Computed values

1. a shorted capacitor of tetragonal (P4mm) PbTiO3 (001) between Cu(001) electrodes, 16 cation planes thick, ending in TiO2 below and PbO above, fcc Cu strained to fit the film, abrupt single-domain model, polarized toward the top interface: r2SCAN+rVV10 (remark: not checked against measurements; the electrode is strained by up to 8.7%; a band edge is near the Fermi level in r2SCAN+rVV10, so carriers may spill into the film) electric field across the film thickness (negative when opposing the polarisation) -2.4 MV/cm
2. polar Pca2_1 HfO2(001) slab between the V faces of two VN(111) electrodes shorted together, 8 cation monolayers, rocksalt VN epitaxially strained to the ferroelectric, atomically sharp interfaces, monodomain, P referenced to the Fm-3m fluorite phase: RPBE on r2SCAN+rVV10 geometries (remark: not checked against measurements) electric field across the film thickness (negative when opposing the polarisation) 2.8 MV/cm
3. a shorted capacitor of tetragonal (P4mm) PbZr0.5Ti0.5O3 (001) between Cr(001) electrodes, 17 cation planes thick, ending in PbO, ordered alloy, bcc Cr strained to fit the film, abrupt single-domain model: RPBE on r2SCAN+rVV10 geometries (remark: not checked against measurements; sensitive to spin; a band edge is near the Fermi level in r2SCAN+rVV10, so carriers may spill into the film) electric field across the film thickness (negative when opposing the polarisation) 0.3 MV/cm
4. shorted capacitor of tetragonal (P42/nmc) ZrO2 (100) between RuAl(110) electrodes, 8 cation planes thick, clamped to the polar phase's lattice, pseudocubic indices, fourfold axis in the plane along the polar phase's long axis, CsCl-type RuAl strained to fit the film, abrupt single-domain model: RPBE on r2SCAN+rVV10 geometries (remark: not checked against measurements) out-of-plane electric field strength in the film 0.0 MV/cm
5. tetragonal P4mm PbTiO3(001) ferroelectric capacitor with Au(001) electrodes under short-circuit boundary conditions, 17-cation-plane film with PbO termination, fcc Au electrodes coherently strained to the film, sharp interfaces, single domain: LDA on r2SCAN+rVV10 geometries (remark: not checked against measurements; the electrode is strained by up to 5.7%; a band edge may be pinned at the Fermi level) electric field across the film thickness (negative when opposing the polarisation) -3.1 MV/cm
6. shorted capacitor of polar (Pca21) Hf0.5Zr0.5O2 (001) on Ti-ended TiN(111) and under W(110), 8 cation planes thick, ordered alloy, rock-salt TiN and bcc W strained to fit the film, abrupt single-domain model, polarization counted from cubic fluorite, polarized away from the top interface: RPBE on r2SCAN+rVV10 geometries (remark: not checked against measurements; the film became distorted at an interface) electric field across the film thickness (negative when opposing the polarisation) -5.3 MV/cm
7. short-circuited W(110)/Hf0.5Zr0.5O2(001)/W(110) capacitor with a polar Pca2_1 film, 8 cation planes thick, ordered alloy, bcc W strained to fit the film, abrupt single-domain model, polarization relative to cubic fluorite, Pt replacing the metal in the top electrode's first plane, P pointing toward the top interface: RPBE on r2SCAN+rVV10 geometries (remark: not checked against measurements; an electrode reconstructed) electric field across the film thickness (negative when opposing the polarisation) 7.6 MV/cm
8. short-circuited Pt(111)/Hf0.5Zr0.5O2(111)/Pt(111) capacitor with the film in the ferroelectric Pca2_1 phase, 6 cation planes thick, ordered alloy, fcc Pt strained to fit the film, abrupt single-domain model, polarization counted from cubic fluorite, with 1/2 O removed for each outermost cation at its top interface, polarized toward the top interface: LDA on r2SCAN+rVV10 geometries (remark: not checked against measurements; an electrode reconstructed) electric field across the film thickness (negative when opposing the polarisation) -1.5 MV/cm
9. tetragonal P4mm KNbO3(001) ferroelectric capacitor with Fe(001) electrodes under short-circuit boundary conditions, 17-cation-layer film, NbO2 termination, bcc-Fe strained to the film lattice, abrupt monodomain model: LDA on r2SCAN+rVV10 geometries (remark: not checked against measurements; sensitive to the k-mesh; carriers spilled into the film in r2SCAN+rVV10, so barriers and fields reflect a pinned band edge, not the interface) electric field across the film thickness (negative when opposing the polarisation) -1.9 MV/cm
10. metal-ferroelectric-metal stack of (001)-oriented Pca2_1 Hf0.5Zr0.5O2 and Co-terminated CoSi2(001) at zero bias, ordered alloy slab spanning 8 cation planes, fluorite-phase CoSi2 constrained to the film's in-plane lattice, one domain, abrupt interfaces, polarization defined against cubic fluorite: self-consistent HSE06 on r2SCAN+rVV10 geometries (remark: not checked against measurements; the electrode is strained by up to 5.1%; sensitive to the k-mesh; a hybrid is unreliable in the metal) electric field across the film thickness (negative when opposing the polarisation) 9.9 MV/cm
11. MFM capacitor of wurtzite-structure Al0.67Sc0.33N (0001) on Mo(110) and under Al(111), with the electrodes shorted, 8 cation planes thick, ordered alloy with zigzag chains of the rarer cation, bcc Mo and fcc Al strained to fit the film, abrupt single-domain model, polarized away from the top interface: r2SCAN+rVV10 (remark: not checked against measurements; an electrode reconstructed) electric field across the film thickness (negative when opposing the polarisation) 2.6 MV/cm
12. CoAl(001)/PbZr0.5Ti0.5O3(001)/CoAl(001) capacitor (P4mm film, Co-terminated electrodes) under short-circuit boundary conditions, 16 cation planes thick, ending in (Zr,Ti)O2 below and PbO above, ordered alloy, CsCl-type CoAl strained to fit the film, abrupt single-domain model, polarized toward the top interface: LDA on r2SCAN+rVV10 geometries (remark: not checked against measurements; sensitive to spin; a band edge may be pinned at the Fermi level) electric field across the film thickness (negative when opposing the polarisation) -2.6 MV/cm
13. a shorted capacitor of wurtzite Al0.75Y0.25N (0001) between B-ended ZrB2(0001) electrodes, 8 cation planes thick, ordered alloy with zigzag chains of the rarer cation, AlB2-type ZrB2 strained to fit the film, abrupt single-domain model: TASK on r2SCAN+rVV10 geometries (remark: not checked against measurements; the electrode is strained by up to 5.6%) electric field across the film thickness (negative when opposing the polarisation) 6.4 MV/cm
14. short-circuited Ir(001)/Hf0.5Zr0.5O2(001)/Ir(001) capacitor with the film in the ferroelectric Pca2_1 phase, thickness = 8 cation planes, ordered alloy configuration, misfit strain applied to the fcc Ir electrodes, abrupt interfaces and a single domain assumed, polarization w.r.t. nonpolar cubic fluorite: LDA on r2SCAN+rVV10 geometries (remark: not checked against measurements; the electrode is strained by up to 7.4%; an electrode reconstructed) electric field across the film thickness (negative when opposing the polarisation) 4.4 MV/cm
15. polar Pca2_1 ZrO2(001) slab between the Zr faces of two ZrB2(0001) electrodes shorted together, single-domain film of 8 cation layers, sharp interfaces, ZrB2 (AlB2 structure) strained to the film lattice, P relative to cubic fluorite: PBEsol on r2SCAN+rVV10 geometries (remark: not checked against measurements; the film became distorted at an interface) electric field across the film thickness (negative when opposing the polarisation) -2.4 MV/cm
16. tetragonal P4mm PbZr0.5Ti0.5O3(001) ferroelectric capacitor with Al(001) electrodes under short-circuit boundary conditions, 16 cation planes thick, ending in (Zr,Ti)O2 below and PbO above, ordered alloy, fcc Al strained to fit the film, abrupt single-domain model, polarized toward the top interface: LDA on r2SCAN+rVV10 geometries (remark: not checked against measurements; an electrode reconstructed; carriers spilled into the film in r2SCAN+rVV10, so barriers and fields reflect a pinned band edge, not the interface) electric field across the film thickness (negative when opposing the polarisation) 2.5 MV/cm